Simulation summary

crystal, space group, case, method, result
Ruddlesden-Popper barium orthostannate, -, "(100) slab, 8.3 Å thick film", r2SCAN meta-GGA, calculated lowest direct band-gap energy E_dir 2.679 eV
monoclinic Hg₃SSe₂, #9, -, DFT (PBEsol), volume 27.8 Å^3/atom